Computed values

At the GGA-PBEsol level, wurtzite AlN doped with In (8.33% of all cation sites), with the dopants restricted to alternating c-planes (monodomain state, Al44In4N48 cell at its equilibrium lattice parameters) (remark: not checked against measurements) shows a piezoelectric constant e33 of 1.48 C/m², a piezoelectric constant e31 of -0.62 C/m², a piezoelectric constant e15 of -0.36 C/m² and a piezoelectric constant e31,f of a clamped film of -1.07 C/m². According to transition-state theory on rev-vdW-DF2//r2SCAN+rVV10, the reaction Ru(tmm)(CO)3 → Ru(tmm)(CO)2* + CO (Ru(tmm)(CO)3 = tricarbonyl(trimethylenemethane)ruthenium) at a full inhibitor layer of 3-hexyne (bound by hexyne + H* → C6H11*; 2.7 per nm²) on amorphous TiO2 with 4.1×10¹⁴ OH/cm² (1.46 nm² slab cell, gas phase at 10 Pa) (remark: not checked against measurements; no saddle was found; one patch of a glass that a learned potential made; the products lie above the transition state; with estimated vibrations) has a log10 of the net rate per site in s⁻¹, ignoring competing reactions (150 °C) of -25.3, a log10 of the net rate per site in s⁻¹, ignoring competing reactions (250 °C) of -20.5 and a log10 of the net rate per site in s⁻¹, ignoring competing reactions (350 °C) of -17.2. At the transition-state theory on HSE06-D3(BJ)//r2SCAN+rVV10 level, the reaction [C2H3O2]* + Mo(CO)6 → [C2H3O2]Mo(CO)5* + CO at a full inhibitor layer of acetic acid (bound by AcOH + OH* → C2H3O2* + H2O; 3.4 per nm²), less one molecule per cell, on amorphous SiO2 with 4.1 OH per nm² (1.45 nm² cell, gas at 10 Pa) (remark: not checked against measurements; one patch of a glass that a learned potential made; the slab has a lower form; with estimated vibrations) shows a log10 of the net rate per site in s⁻¹, ignoring competing reactions (150 °C) of -9.9, a log10 of the net rate per site in s⁻¹, ignoring competing reactions (250 °C) of -7.8 and a log10 of the net rate per site in s⁻¹, ignoring competing reactions (350 °C) of -6.4. At the r2SCAN ΔSCF on r2SCAN+rVV10 geometries level, a C atom (in C4H12NSi; bonded to 3 H and C; one of 3 alike) of reacted SiH2(NHtBu)2 (split into C4H12NSi (on Hf and O) and C4H10N (on Hf)) on pristine monoclinic HfO2(-111) (θ = 0.76 nm⁻²) (remark: not checked against measurements; other products may be lower) shows a core-level C 1s binding-energy shift (relative to C bonded to 3 H and C in gaseous SiH2(NHtBu)2) of 0.29 eV, an initial-state part of the C 1s shift (relative to C bonded to 3 H and C in gaseous SiH2(NHtBu)2) of 1.41 eV and a final-state (screening) part of the C 1s shift (relative to C bonded to 3 H and C in gaseous SiH2(NHtBu)2) of -1.12 eV. According to r2SCAN + a Boltzmann size-effect model, MoNi3 (space group Pmmn) (upper face (101), I parallel to the (101) plane and ⊥ [010], single grain, diffuse surfaces (p = 0), lattice parameters with a less than b) (remark: not checked against measurements; its bulk resistivity comes from a calculation that missed its lab check) has a thin-film resistivity at 295 K (5 nm thick) of 72.6 μΩ cm, a thin-film resistivity at 295 K (10 nm thick) of 61.7 μΩ cm and a thin-film resistivity at 295 K (20 nm thick) of 56.2 μΩ cm. According to HSE06 hybrid DFT, a C_N center in AlN (charge +2, spin 1/2, about Cs symmetry, nucleus: Al with 4 N at 1.88 to 1.91 Å, 4.96 Å from the atom with the most spin, mean of 2 alike) (remark: this charge is never the stable one; the ground state is unsure; the isotropic part lacks core polarization) has an isotropic ²⁷Al hyperfine coupling a of 6.33 MHz and an axial ²⁷Al hyperfine coupling b (A∥ = a + 2b) of 1.21 MHz. According to ωB97M-V/SMD//B3LYP-D4 with 12 explicit outer waters, [Ru(C3H4N2)2(H2O)4]³⁺(aq) (octahedral, doublet, ligand bound by 2 ring N, protonated at ring N ×2; ligand, in any protonation state: imidazole) has a total intrinsic atomic orbital charge on the outer waters of 0.68 e. At the ωB97M(2)//PBE0-D3(BJ) level, the gas-phase reaction Zr(MeCp)2Me(OMe) + H2O → Zr(MeCp)Me(OH)(OMe) + MeCpH (remark: not checked against measurements) shows a reaction enthalpy at 298 K of 33.8 kJ/mol. According to r2SCAN-D4//ωB97X-D3(BJ), the gas-phase dissociative electron attachment e⁻ + Mn(OH)(CO)3 → Mn(CO)3⁻ + OH (remark: not checked against measurements; the double hybrid and the other functionals disagree; a ground state's spin is unsure) has a thermochemical threshold energy at 0 K of 2.74 eV. At the scalar-relativistic PBE0 level, the isolated neutral As–Pb diatomic system (lowest electronic state found, head-on collision, vs. center-of-mass energy) (remark: not checked against measurements) shows a distance of closest approach (at 300 eV) of 0.944 Å, a distance of closest approach (at 1000 eV) of 0.700 Å and a distance of closest approach (at 3000 eV) of 0.512 Å. According to ωB97M-V//r2SCAN+rVV10, MoO2Br2 adsorbed on a full inhibitor layer of acetylacetone (enol) (bound by Hacac + OH* → C5H7O2* + H2O; 3.6 per nm²), less one molecule per cell, on amorphous Al2O3 with 7.2×10¹⁴ OH/cm² (1.11 nm² surface unit cell) (remark: not checked against measurements; one patch of a glass that a learned potential made; the slab has a lower form) has a molecular adsorption energy (negative if bound) of -1.25 eV. At the transition-state theory on r2SCAN-D4//PBE0-D3(BJ) level, the gas-phase reaction Si(NEtMe)4 + HF → SiF(NEtMe)3 + HNEtMe (remark: not checked against measurements; the barrier from the reactants' complex may be much higher) shows a log10 of the rate per molecule in s⁻¹ under 100 Pa of the co-reactant (200 °C) of -1.3, a log10 of the rate per molecule in s⁻¹ under 100 Pa of the co-reactant (300 °C) of -0.8 and a log10 of the rate per molecule in s⁻¹ under 100 Pa of the co-reactant (400 °C) of -0.4. At the r2SCAN+rVV10//rev-vdW-DF2 level, the reaction CH3O* → HCHO* + H* on Al/Rh-terminated RhAl(110) (remark: the same calculation in rev-vdW-DF2 missed its lab check) shows an activation barrier from the adsorbed reactant of 0.94 eV. At the r2SCAN+rVV10 with HSE06 band edges + a hydrogenic model with r2SCAN's band mass level, Br on Se's site in wurtzite CdSe (space group P63mc) (remark: spin-orbit coupling matters here, and is left out; this method missed its lab check) shows a transition level above valence band (+1/0) of 1.57 eV and a transition level below conduction band (+1/0) of 0.02 eV. At the LAK on r2SCAN geometries level, an In atom (bonded to 6 O; 2.62 Å from the defect) at interstitial H (charge -1; as a hydroxyl; nearest metals In at 2.6 Å, Zn at 2.6 Å, In at 2.6 Å, In at 2.6 Å and Zn at 2.7 Å) in a-In–Ga–Zn–O with cation ratio In:Ga:Zn = 2:1:1 (remark: such values missed their lab check, which had only other elements; a learned potential made the glass; it may ionize in a larger cell; metals trap two of the electrons, and in HSE06 such forms are almost never as stable as charge +1) shows a quadrupole coupling C_Q of ¹¹⁵In of 183 MHz. At the ωB97M-V//ωB97X-D3(BJ) level, gaseous SbCl2Br (name: bromodichloroantimony) shows a Br 4p share of the orbital emptied by vertical ionization of 32 %, a Cl 3p share of the orbital emptied by vertical ionization of 30 %, a Sb 5p share of the orbital emptied by vertical ionization of 20 %, a Sb 5s share of the orbital emptied by vertical ionization of 16 % and a root-mean-square radius of the orbital emptied by vertical ionization of 2.2 Å.